Calculated properties

r²SCAN molecular dynamics gives one impact of a neutral 5 eV Cl atom on structurally reorganized variant of NH2- and NH-bearing amorphous Si3N4 (incident along the normal, on a line that passes 1.12 Å from N 4.2 Å below the top and 0.41 Å from Si 5.2 Å below the top, slab at 0 K, at the moment of the greatest force on the projectile) (remark: one trajectory, not a mean; a learned potential made the glass) a net force on the projectile of 5.4 eV/Å, a distance between the projectile and the nearest H atom of 2.01 Å, a depth of the incident particle beneath the highest host atom (negative when above) of 3.13 Å and a projectile KE of 1.24 eV.
ωB97M-V//r²SCAN+rVV10 predicts that the reaction BH3(g) → BH2* + H* (dissociative adsorption) at two top atoms that face each other across a trough (bare Si and bare Si) on otherwise hydrogen-terminated Si(110) surface (1.25 nm² cell) (remark: not checked against measurements) has an overall reaction energy, from the separated reactants to the product of -2.33 eV.
r²SCAN+rVV10 gives one H2 molecule in Ta3N5 glass (at one cell's lowest site, centred 2.43 Å from the nearest atom of the undisturbed glass, closest contact H to N 2.11 Å, at rest) (remark: a learned potential made the glass; for the intact gas, which may also react with the glass) a net AIM charge on the molecule of -0.03 e, a molecular bond length d of 0.759 Å, a largest shift in position of a host atom of 0.21 Å and a glass strain energy of 0.08 eV.
DFT-HSE06 gives molybdenum at an interstitial site in Al7 B1 N8 (space group Cm, #8) (an ordered alloy) (remark: a lower state may be missing; less sure for a partly filled d or f shell; the carriers may be the host's own; a charge may not be stable; the host's gap may be too narrow; this method missed its lab check) a (1-/2-) thermodynamic transition level above the valence band edge of 4.51 eV and a (1-/2-) thermodynamic transition level below the conduction band edge of 0.54 eV.
LAK on r²SCAN geometries gives an O atom (bonded to 2 Ga and 1 Zn; 3.74 Å from the defect) at an O vacancy (charge 0; the missing O was bonded to 1 Ga and 2 Zn; nearest metals Ga at 1.4 Å, Zn at 1.5 Å, Zn at 1.8 Å, Ga at 3.3 Å and Ga at 3.4 Å) in Ga-Zn-O in the amorphous phase (Ga:Zn at. ratio 1:1) (remark: such values missed their lab check; a learned potential made the glass) a ¹⁷O quadrupole coupling constant (C_Q) of 4.92 MHz.
PBEsol on r²SCAN+rVV10 geometries gives the short-circuited Ru(0001)/Pca2_1-Hf0.5Zr0.5O2(111)/Ru(0001) heterostructure (6 cation planes thick, ordered alloy, hcp Ru strained to fit the film, abrupt single-domain model, polarization counted from cubic fluorite, with V in place of all the outermost cations and 1/2 O added for each outermost cation at its top interface, polarized away from the top interface) (remark: not checked against measurements; sensitive to spin) an out-of-plane E-field in the film (negative if depolarizing) of 0.0 MV/cm.
RPBE on rescaled r²SCAN geometries predicts that a free-standing (001) slab, 2.34 nm thick, of tantalum arsenide TaAs (space group I41md, #109) (16 atomic layers, unlike faces with the top one Ta-terminated, 300 K, current along the less conductive in-plane <100> axis) (remark: not checked against measurements; a lower magnetic state may have been missed; the relaxation wasn't fully converged) has a G_ball/W (ΔE_F = -0.2 eV) of 10.0 G₀/nm, a G_ball/W (ΔE_F = -0.1 eV) of 8.25 G₀/nm, a G_ball/W (ΔE_F = +0.1 eV) of 4.90 G₀/nm and a G_ball/W (ΔE_F = +0.2 eV) of 4.32 G₀/nm.
DFT-r2SCAN predicts that Ba on Hf's site next to S on O's site in monoclinic HfO2 (space group P21/c) (in its lowest form at each charge) (remark: not checked against measurements) has a min eig(P_ij), elastic dipole tensor, q = -2, E_F − E_VBM = 0 (positive for expansion) of 15.8 eV, a median eigenvalue of P_ij for q = -2 and E_F = E_v (positive = lattice expansion) of 39.5 eV and a largest eigenvalue of the defect force-dipole tensor at charge -2, with the Fermi level at the valence band edge (positive when the defect expands the lattice) of 49.5 eV.